formula; space group; theory; result
C36H28CuN2O2; P-1; r2SCAN+rVV10; "300 K effective density of valence-band states NV 2.5e+20 cm⁻³; spacing between the uppermost valence band and the next one of like spin 0.19 eV; energy separation between the spin-up and spin-down valence-band maxima 0.11 eV"
SrCaIr2Si2; P4mm; r2SCAN; "unscreened free-electron (Drude) plasma energy 3.67 eV; smallest principal Drude plasma energy ħω_p 3.33 eV; lowest plasmon energy 13.78 eV; opaque-surface solar absorptance α_sol 54 %; fraction of daylight transmitted by a 10-nm-thick film 38 %; bandwidth of hyperbolic dispersion 0.00 eV"
C₂₀H₂₄Cd₂Cl₄N₂O₄; P-1; r2SCAN+rVV10; "electron occupation of the 2p subshell per nitrogen atom 3.2; occupied N 2p band center relative to the valence band maximum -7.67 eV; electron occupation of the 1s subshell per hydrogen atom 0.6; occupied H 1s band center relative to the valence band maximum -5.93 eV; electron occupation of the 4d subshell per cadmium atom 10; occupied Cd 4d band center relative to the valence band maximum -7.24 eV"
PdS₂V; R-3m; r2SCAN; "4d-projected local density of states at the Fermi level per eV per palladium atom 0.38; 3d-projected local density of states at the Fermi level per eV per vanadium atom 0.73; 3p-projected local density of states at the Fermi level per eV per sulfur atom 0.13"
HfLa₂Pd₉; P4/mmm; r2SCAN; average volume per atom 17.6 Å³/atom
SrIn2F6; C2/c; r2SCAN with spin–orbit coupling; electronic band gap at the r2SCAN+SOC level 3.18 eV
Sc8CoSn2; Immm; r2SCAN; "average net Bader charge per Sc atom 1.08 e; average net Bader charge per Co atom -3.39 e; average net Bader charge per Sn atom -2.64 e"
La3Au2N; C2/c; r2SCAN; "shortest La–N distance 2.29 Å; shortest La–Au distance 3.08 Å"
YZrCu; Cmcm; r2SCAN; "electron occupation of the 4d subshell per yttrium atom 2.2; occupied Y 4d band centre relative to EF -1.88 eV; electron occupation of the 4d subshell per zirconium atom 3.2; occupied Zr 4d band centre relative to EF -1.55 eV; electron occupation of the 3d subshell per copper atom 9.7; occupied Cu 3d band centre relative to EF -3.39 eV"
C8H5NO6; C2/c; r2SCAN+rVV10; "hole effective mass along [010] 4.2 m0; hole effective mass along a 7.1 m0"
CeCoH₂Sn; P6₃/mmc; r2SCAN; "average net Bader charge per Ce atom 1.61 e; average net Bader charge per Co atom -0.33 e; average net Bader charge per Sn atom -0.34 e; average net Bader charge per H atom -0.47 e"
GeNaO₅U; C2/c; r2SCAN+U; "principal EFG component Vzz at the Na site 1.37 ×10²¹ V/m²; electric field gradient asymmetry η at the sodium nucleus 0.68; magnitude of the Na quadrupole coupling constant 3.45 MHz; highest nuclear quadrupole resonance frequency of sodium 1.85 MHz; principal EFG component Vzz at the Ge site -2.00 ×10²¹ V/m²; electric field gradient asymmetry η at the germanium nucleus 0.91"